Simulation summary

Q: What does PBEsol give for neutral H_{i} in orthorhombic Sc4In3N7 (space group Imm2) (28-site supercell, all Δμ = 0 relative to the elemental phases)?
A: The defect formation energy is 1.3 eV.

When Cu3Sn (phase not stated) is measured, the formation enthalpy is -0.0781 eV/atom.
Task: estimate the BEEF-vdW result for hexagonal Cu3Sn (space group P63/mmc) (remark: doubtful: it includes the strain energy of another functional's geometry).
Answer: energy of formation 0.0 eV per atom

Task: estimate the HSE06 result for tetragonal MoRu3Al2 (110) (space group P4/mmm) (film thickness 8.4 Å).
Answer: density of states within about 0.2 eV of the Fermi level 0.369 states/eV per atom

Task: estimate the HSE06 result for the (001) surface of Ti6Ru5Ir (space group Immm) (12.9 Å film) (remark: doubtful: it includes the strain energy of another functional's geometry).
Answer: surface energy 2.9 J/m²

Task: estimate the SOGGA result for a neutral Lu interstitial in Lu3AlO6 (space group R-3) (40-atom cell, from the pure elements) (remark: doubtful: it includes the strain energy of another functional's geometry).
Answer: defect formation energy 4.8 eV

Q: What does BEEF-vdW give for the (11-20) surface of NbPtCu (space group P-6m2) (8.6 Å film)?
A: The density of states within about 0.2 eV of the Fermi level is 0.931 states/eV per atom.

Q: What does PBEsol give for neutral Zn_{Te} in monoclinic CaZnTeO5 (space group C2/c) (32-site supercell, all Δμ = 0 relative to the elemental phases)?
A: The defect formation energy is 6.4 eV.

Q: What does HSE06 give for tetragonal Sr2OPo (space group P4/nmm)?
A: The volume is 28 Å³ per atom.

Task: estimate the HSE06 result for monoclinic YHOS (010) (space group P21/m) (film thickness 5.8 Å).
Answer: ionization potential 5.4 eV

Task: estimate the r²SCAN+D3(BJ) result for Cl_{O} in rhombohedral Sr3CaIrO6 (space group R-3c) (1 of 24 replaced) (remark: doubtful: it includes the strain energy of another functional's geometry).
Answer: substitution energy 1.5 eV

Task: estimate the r2SCAN result for Ge_{C} (site 2 of 2) in hexagonal CsCaCO3F (space group P-62m) (1 of 6 replaced).
Answer: lattice constant a 9.454 Å, lattice constant c 4.540 Å, mean distance from the doped site to its 3 nearest neighbours 1.685 Å and change in volume per atom 2.939 %

Q: What does HSE06 give for hexagonal Zr6RuInSi (space group P-6)?
A: The longitudinal speed of sound in a polycrystal is 5.038 km/s, the transverse speed of sound in a polycrystal is 2.633 km/s and the elastic Debye temperature is 319.2 K.

Q: What does MGGAC give for tetragonal MgHfZrPd (110) (space group P4mm) (film thickness 6.9 Å)?
A: The work function is 3.9 eV.

Q: What does SOGGA give for hexagonal GdPd2Si3 (space group P6/mmm)?
A: The energy of formation is -0.8 eV per atom.

Q: What does SevenNet-l3i5 (machine-learned potential) give for rhombohedral Ti2CSb (space group R-3m)?
A: The bulk modulus is 130 GPa.

Q: What does r2SCAN give for cubic PtNiAl2 (110) (space group Fm-3m) (film thickness 8.4 Å)?
A: The work function is 4.9 eV.

Task: estimate the HISS result for tetragonal V3CoNi2 (101) (space group P4/mmm) (film thickness 9.8 Å).
Answer: calculated band gap 0.0 eV

Q: What does HSE06 give for a (100)-oriented film of Ba2OHI (thickness t ≈ 12 Å (ordered-cell indices), Pb substitution at the outermost Ba sites)?
A: The electron affinity is 2.0 eV.

Task: estimate the PBEsol result for orthorhombic SrNiF4 (010) (space group Cmc21) (film thickness 7.2 Å) (remark: not the ground state).
Answer: ionization potential 5.7 eV

Task: estimate the PBEsol result for a neutral Ru vacancy in RuCo4Ni2 (space group I4mm) (35-atom cell, from the pure elements).
Answer: defect formation energy 1.4 eV

Q: What does r²SCAN+D3(BJ) give for Ge_{N} (site 5 of 7) in rhombohedral In6AlN7 (space group R3m) (with 14.3% germanium) (remark: doubtful)?
A: The net spin moment of the cell is 0.156 μB and the largest spin moment on one atom is 0.070 μB.

Q: What does MS1 give for Ni_{Cu} in hexagonal LaCuO2 (space group P63/mmc) (1 of 8 replaced) (remark: doubtful: it includes the strain energy of another functional's geometry)?
A: The substitution energy is 0.9 eV.

Task: estimate the HSE06 result for cubic Co4GaSe8 (001) (space group F-43m) (film thickness 10.0 Å) (remark: doubtful: it includes the strain energy of another functional's geometry).
Answer: surface energy 0.3 J/m²

Task: estimate the SevenNet-l3i5 (machine-learned potential) result for trigonal ordered Cs0.5Na2.5Bi (space group P3m1) (remark: doubtful: it relaxed to a cell whose proportions differ from the given one's by over 8%).
Answer: energy of formation -0.4 eV per atom

Task: estimate the PBEsol result for trigonal SrAgCu2Sb2 (10-10) (space group P-3m1) (film thickness 15.2 Å).
Answer: work function 4.4 eV

Q: What does r2SCAN give for a (010) film of WIrRh (about 9 Å thick (on the ordered crystal's own axes), with Co for the outermost Ir)?
A: The density of states within about 0.2 eV of the Fermi level is 0.850 states/eV per atom, the spin polarisation near the Fermi level is -20.51 % and the largest spin moment on one atom is 1.880 μB.

Task: estimate the PBEsol result for neutral Fe_{Ni} (site 6 of 9) in monoclinic Fe3Co3PdNi9 (space group Pm) (32 atoms per supercell).
Answer: density of states within about 0.4 eV of the Fermi level 1.052 states/eV per atom, spin polarisation near the Fermi level -53.05 %, net spin moment of the cell 39.7 μB and largest spin moment on one atom 2.769 μB

Q: What does r2SCAN give for O_{F} (site 1 of 3) in triclinic Cs3YF6 (space group P-1) (1 of 18 replaced) (remark: doubtful: it includes the strain energy of another functional's geometry)?
A: The substitution energy is 4.1 eV.

Task: estimate the r²SCAN+D3(BJ) result for monoclinic ordered InSe0.75S0.25 (space group Pm).
Answer: energy of formation -0.7 eV per atom

Q: What does rev-vdW-DF2 give for Sc4SbS2 (space group Cmcm) (remark: doubtful: it includes the strain energy of another functional's geometry)?
A: The energy of formation is -1.5 eV per atom.

Q: What does BEEF-vdW give for neutral W_{Cr} (next to 8 Cr) in cubic WCr3 (space group Fm-3m) (32-atom supercell, W-rich conditions) (remark: doubtful: it includes the strain energy of another functional's geometry)?
A: The defect formation energy is 0.3 eV.

Task: estimate the HSE06 result for neutral P_{Ga} (site 2 of 4) in trigonal Ga4NP3 (space group P3m1) (32-site supercell, all Δμ = 0 relative to the elemental phases) (remark: doubtful: it includes the strain energy of another functional's geometry).
Answer: defect formation energy 1.8 eV